Computed values

Calculations on the complex formed by a Zr-on-Hf substitution and interstitial F in monoclinic hafnium oxide (space group P2₁/c) with HSE06 hybrid DFT (remark: Zr_Hf–F_i can rearrange into a lower defect; F_i can rearrange into a lower defect) yield a binding energy Eb (EF at midgap, energy released on pairing) of 0.06 eV and a binding energy Eb (EF at the CBM, energy released on pairing) of -0.05 eV. Calculations on the complex formed by a La-on-Zr substitution and a Sc-on-Zr substitution in m-zirconia with HSE06 hybrid DFT yield a binding energy Eb (La_Zr⁻ + Sc_Zr⁻ -> (La_Zr-Sc_Zr)²⁻, energy released on pairing) of -0.10 eV. Calculations on As on N's site next to Cd on Ga's site in wurtzite GaN (space group P63mc) with HSE06 hybrid DFT (remark: As_N–Cd_Ga can rearrange into a lower defect) yield a binding energy Eb (EF at midgap, energy released on pairing) of -0.19 eV, a binding energy Eb (EF at the CBM, energy released on pairing) of -0.19 eV and a binding energy Eb (neutral defects, energy released on pairing) of 0.85 eV. Calculations on Sn on Ga's site next to interstitial O in beta-Ga2O3 (space group C2/m) with HSE06 hybrid DFT (remark: Sn_Ga–O_i(+1) is lower with its parts further apart) yield a binding energy Eb (Sn_Ga⁺ + Oᵢ⁰ -> (Sn_Ga-Oᵢ)⁺, energy released on pairing) of -0.08 eV.